First-principles data

NbRh4Al5 (110) surface (P4/mmm), 4.2 Å thick film by hybrid DFT (HSE06) → theoretical band-gap energy 0.00 eV
Ti2PtSi2 (100) surface (P4/mbm), 6.2 Å thick film by r²SCAN+SOC → theoretical band-gap energy 0.00 eV
silver tricyanomethanide (AgC4N3) (Ima2), atomically thin sheet, number of layers: 2 by HISS → theoretical band-gap energy 5.04 eV
AlBN2 (100) surface (P-4m2), 4.2 Å thick film by HSE12s → theoretical band-gap energy 2.51 eV
MnAl3, film, in (100) orientation,, thickness: approx. 9 Å by DFT-PBEsol → theoretical band-gap energy 0.00 eV
ordered Sn0.5Ge1.5C3 (R3m) by r²SCAN+rVV10 → theoretical band-gap energy 0.00 eV
Mg2Ir3Sb, (10-10) film, about 8 Å thick (on the ordered crystal's own axes), with Zn for the outermost Mg by DFT (LDA) → theoretical band-gap energy 0.00 eV
Hf3Zr2S5Se5 (Cm), sheet, 2 layers by sX-LDA → theoretical band-gap energy 1.02 eV
Ca2PtAu (010) surface (Amm2), 5.8 Å thick film by HSE12s → theoretical band-gap energy 0.00 eV
InAlO3 (11-20) surface (R3c), 5.1 Å thick film by hybrid DFT (HSE06) → theoretical band-gap energy 3.16 eV
Hf2Ni2Sn (101) surface (P4_2/mnm), 9.7 Å thick film by hybrid DFT (HSE06) → theoretical band-gap energy 0.00 eV
HfNi3Zn2 (P-3m1), (10-10) surface, 7.2 Å film by hybrid DFT (HSE06) → theoretical band-gap energy 0.00 eV
Co2NiGa (P4/mmm) by DFT-PBEsol → theoretical band-gap energy 0.00 eV
Mg3Y3AuCu2 (10-10) surface (P-62m), 12.8 Å thick film by HSE12 → theoretical band-gap energy 0.00 eV
SrPd4Bi2, film, in (001) orientation,, ca. 11 Å thick, in the ordered crystal's own setting by DFT (LDA) → theoretical band-gap energy 0.00 eV
ZrSnS4 (Cm), atomically thin sheet, 1L by DFT (LDA) → theoretical band-gap energy 0.21 eV
NbMo, film, in (110) orientation,, thickness: approx. 9 Å by WC → theoretical band-gap energy 0.00 eV
ordered Hf0.5Ti0.5S0.5Se1.5 (Pm) by HSE06+D3(BJ) → theoretical band-gap energy 0.52 eV
La6AgIn5 (Cmmm), (010) surface, 8.2 Å film by optPBE-vdW → theoretical band-gap energy 0.00 eV
FeCo2Pt (P4mm), (110) surface, 5.6 Å film by HSEsol → theoretical band-gap energy 0.00 eV
La3InGe (Fmmm) by HISS → theoretical band-gap energy 0.00 eV
ordered Mg0.75Zn0.25O (100) surface (P4/nmm), 4.5 Å thick film by PBEsol+D3(BJ) → theoretical band-gap energy 0.36 eV
NiCuAl3 (11-20) surface (R3m), 8.3 Å thick film by DFT-PBEsol → theoretical band-gap energy 0.00 eV
ordered Ga0.6Al0.4As0.4Sb0.6 (100) surface (I-4m2), 4.2 Å thick film by hybrid DFT (HSE06) (remark: doubtful: the cells may differ in a second way, such as a distortion that only some of them made, so their differences needn't come from the stated change) → theoretical band-gap energy 1.64 eV
Mg2CoSn (0001) surface (P6_3/mmc), 8.6 Å thick film by N12 → theoretical band-gap energy 0.00 eV
Sc2VFeO6 (P2_1/c) by hybrid DFT (HSE06) (remark: doubtful) → theoretical band-gap energy 1.79 eV
Ca2MgAu (110) surface (P4/mmm), 10.2 Å thick film by DFT-PBEsol → theoretical band-gap energy 0.00 eV
LiCd2GaS4 (I-42m) by DFT (r2SCAN) → theoretical band-gap energy 2.48 eV
LaYO2, film, in (11-20) orientation,, ca. 13 Å thick, in the ordered crystal's own setting by hybrid DFT (HSE06) → theoretical band-gap energy 0.00 eV
K2CdSiTe4, (100) film, about 13 Å thick (on the ordered crystal's own axes) by DFT (r2SCAN) → theoretical band-gap energy 1.65 eV
HfZrSiGeO8 (I-4m2) by DFT (r2SCAN) → theoretical band-gap energy 5.44 eV
InSnSe3 (P-31m) by HSE06+D3 → theoretical band-gap energy 0.87 eV